Simulation summary

We ran LDA on a neutral Te antisite on the Mo site (Te(Mo)) in MoS3TeW (space group P3m1) (vs. pure elements, 24 atoms/cell) (remark: doubtful: it includes the strain energy of another functional's geometry) and found that its formation energy is 4.8 eV.